First-principles data

OH-terminated disordered RuO₂ layer on Ru(0001) at 3.8 OH/nm², modelling native ruthenium oxide, reaction O-H* + RuO4 → O* and (RuO4·H)*, cell footprint 1.57 nm²
functional: rev-vdW-DF2//r2SCAN+rVV10
remark: r2SCAN+rVV10 missed its lab check on barriers; a structure isn't fully relaxed; includes a rearrangement of the surface; its electronic state is in doubt; one patch of a glass that a learned potential made; other bonds change too
transition-state energy relative to the adsorbed state: 0.95 eV